First-principles data

Within r²SCAN+rVV10, a freestanding (001)-oriented HfO₂ thin film 6 cation layers thick, cut from the ferroelectric orthorhombic Pca2_1 phase (polar direction [001], H₂O taken up on top and bottom (3 each per 26 Å² cell), faces identified by the polarization of the freshly cut slab) (remark: not checked against measurements; the film left that phase as it relaxed, and what it became depends on the search) is found to have an excess stress per surface in the direction of the 5.01 Å cell edge (positive values tensile) of -10.54 N/m, a surface excess stress per side of the slab, at right angles to the 5.01 Å cell axis (negative if compressive) of -3.54 N/m and an absolute in-plane excess shear stress per surface parallel to the 5.01 Å cell edge of 0.07 N/m.